[r2SCAN+SOC] Ta5Mo2 (R-3m): E_f = -0.12 eV per atom
[LDA] Zr2Ag3 (I4/mmm), (1 1 0)-oriented surface, 9.5 Å film: density of states N(E) averaged over approximately EF ± 0.2 eV = 0.798 states/eV per atom
[r2SCAN+SOC] YAgAl (P-62m), (10-10)-oriented surface, 18.6 Å film: density of states N(E) averaged over approximately EF ± 0.2 eV = 0.652 states/eV per atom
[PBEsol+DMFT] Co6BSi2 (P-62m): largest long-lived d-shell local moment in the paramagnetic state = 0.452 Bohr magnetons, maximum equal-time d-shell moment = 1.459 Bohr magnetons